Formula & Space group & System & expt. & Method & Remark & Result \\
\hline
SiIBr$_2$ & C2/m & in the GeIBr$_2$ lattice & - & TASK & - & hole mass (harmonic mean over directions) 1.929 m_e \\
SrAuAs & P-6m2 & (0001) plane strained biaxially by +2.4%, remaining dimensions unchanged & - & r2SCAN+SOC & - & density of states within about 0.2 eV of the Fermi level 0.149 states/eV per atom \\
ZrTiNi$_2$Si$_2$ & P-4m2 & - & - & SevenNet-l3i5 (machine-learned potential) & - & shear modulus (Hill average) 46.45 GPa; Young's modulus (Hill average) 127.2 GPa; elastic constant C11 228.5 GPa; elastic constant C12 129.1 GPa; elastic constant C13 126.1 GPa; elastic constant C33 233.7 GPa \\
Hf$_2$PdS$_6$ & P-1 & - & - & SevenNet-0+D3(BJ) (machine-learned potential) & doubtful: it relaxed to a cell whose proportions differ from the given one's by over 8% & shear modulus (Hill average) 27.02 GPa; Young's modulus (Hill average) 69.53 GPa; Poisson's ratio (Hill average) 0.286 \\
CsCl-type InSe & Pm-3m & - & InSe (phase not stated): band gap = 1.25 eV & MS0 & - & theoretical band gap 0.00 eV \\
Zr$_2$CoNi & Amm2 & - & - & HSE06 hybrid DFT & - & theoretical band gap 0.00 eV \\
monoclinic CBr$_4$ & C2/c & under an applied pressure of 2 GPa & - & DD-RSH-CAM & - & theoretical smallest direct gap 4.863 eV \\
PdNi3Au3In3 & P3m1 & -2.4% biaxial strain in the (0001) plane, other dimensions held & - & r2SCAN meta-GGA & - & mean distance to the nearest neighbour 2.557 Å; shortest distance from Pd to its first shell of neighbours 2.561 Å; longest distance from Pd to its first shell of neighbours 2.901 Å \\
ZnCuAg$_3$ & Cm & - & - & PET-MAD-S 1.6 (machine-learned potential) & - & volume 15.5 Å³ per atom \\
Pb3Te2Br2 & C2/m & -0.75% biaxial strain in the (001) plane & - & PET-MAD-S 1.6 (machine-learned potential) & - & energy relative to the unstrained cell 0.624 meV/atom; mean in-plane stress, positive in tension -0.346 GPa \\
Li$_5$PS & P4/mmm & - & - & MACE-MPA-0 (machine-learned potential) & - & elastic constant C44 44.72 GPa; Poisson's ratio (Hill average) 0.198; longitudinal speed of sound in a polycrystal 7.170 km/s; transverse speed of sound in a polycrystal 4.399 km/s; elastic Debye temperature 594.8 K \\
InCuO & P2$_1$/m & under an applied pressure of 4.5 GPa & - & r2SCAN meta-GGA & - & longest distance from Cu to its first shell of neighbours 1.879 Å; change in volume -8.062 % \\
beta1-Cu$_3$Al & Fm-3m & (110) biaxial strain, ε = +0.75% & - & SevenNet-0 (machine-learned potential) & - & volume 12.5 Å³ per atom \\
Cd$_3$Mg$_3$SSe$_5$ & Cm & - & - & MACE-MPA-0 (machine-learned potential) & - & formation energy -0.95 eV per atom \\
FeCo2Rh & Pnma & - & - & PET-OMat-S (machine-learned potential) & without LO-TO splitting & highest zone-center phonon 253 cm⁻¹ \\
Cd$_2$ZnO$_3$ & P-3m1 & - & - & r2SCAN meta-GGA & - & volume 12.0 Å³ per atom \\